Simulation summary

crystal, space group, case, method, remark, result
SrAu2S2, I41/amd, "P on S's site, in the growth that favours it most", r2SCAN+rVV10 with HSE06 band edges, -, formation energy with Fermi level in mid gap 2.91 eV
orthorhombic ScTi2N3, Immm, isolated Ni solute atom, r2SCAN, it replaces Ti; with a chemical potential of -2.86 eV for the replaced atom, heat of solution from its element 1.37 eV
orthorhombic lead monoxide, -, N_O, r2SCAN+rVV10 with HSE06 band edges, -, transition level above valence band (0/-1) 1.13 eV; transition level below conduction band (0/-1) 1.82 eV
trigonal AgScSe2, P-3m1, Se_i, r2SCAN with HSE06 band edges, -, transition level above valence band (+1/0) 0.11 eV; transition level below conduction band (+1/0) 1.41 eV; transition level above valence band (0/-2) 1.19 eV; transition level below conduction band (0/-2) 0.33 eV